Computed values

hexagonal KBa3Ru2O9 in #194, neutral oxygen vacancy (6-fold site), 30-atom cell, from the pure elements by MACE-MPA-0+D3(BJ) (machine-learned potential) -> formation energy 2.9 eV